First-principles data

DFT (r2SCAN) run on a-InGaZnO₄ (cooling rate 3 K/ps), O vacancy holding one H (charge 0; as H on metal; the missing O was bonded to 3 In; nearest metals In at 2.1 Å, In at 2.1 Å, In at 2.2 Å, Zn at 2.9 Å and Ga at 3.5 Å) (remark: not checked against measurements; a learned potential made the glass; it may ionize in a larger cell; this form is never the stable one in HSE06) finished: In, Ga and H hyperfine-induced ESR width (SD of the full spectrum about its centre) = 159.9 mT, rms width of the whole ESR spectrum from In, Ga and H hyperfine coupling with the dominant nucleus omitted = 108.5 mT, effective fraction of the ~170-atom cell over which the spin is delocalised (participation ratio) = 0.092